{"compound": "orthorhombic Y₃Ga₈", "space_group": "Immm", "method": "rev-vdW-DF2", "average DOS within approximately ±0.4 eV of the Fermi level [states/eV per atom]": 0.294}
{"compound": "cubic Fe₃RhN", "space_group": "Pm3̄m", "method": "MACE-MPA-0 (machine-learned potential)", "incompressibility [GPa]": 150}